First-principles data

- BaNi₉P₅ (10-10) (space group P6₃/mmc, #194), terminated by 2 Ni over 2 P: r2SCAN work function φ 4.62 eV
- HoNiGe₂ (010) (space group Cmcm, #63), terminated by Ge over Ho: r2SCAN work function φ 4.87 eV
- Nb₃Cr₃N (100) (space group Fd-3m, #227), terminated by half a plane of Cr₂N₂ over 2 Cr: r2SCAN work function φ 4.12 eV
- CaMg4Ag (space group Pmma), (100) surface, ending in CaMgAg over Mg: r2SCAN work function φ 3.41 eV
- CuMnCr₄Se₈ (311) (space group F-43m, #216), terminated by Cr (out of 3 Cr) over 2 Se (out of 3 Se) and Cr: r2SCAN work function φ 4.83 eV
- RuB2-type OsB₂ (010), terminated by Os over B: r2SCAN work function φ 4.92 eV
- O3-type NaTiS₂ (0001), terminated by half a plane of Na over S: r2SCAN work function φ 1.79 eV
- CoPt₄ (101) (space group I4/mmm, #139), terminated by Pt over Pt and Pt: r2SCAN work function φ 5.19 eV
- LaCuZn₂ (021) (space group Cmcm, #63), terminated by La over Zn: r2SCAN work function φ 2.94 eV
- La4Pd3Ga (space group Pmm2), (011) surface, ending in La over Pd and Ga: r2SCAN work function φ 3.25 eV
- FeNb₃S₆ (10-10) (space group P6₃22, #182), terminated by Nb₂S₄ over FeNb₂S₄: r2SCAN work function φ 4.45 eV
- HfV₂ (001) (space group I4₁22, #98), terminated by 2 V over Hf: r2SCAN work function φ 3.75 eV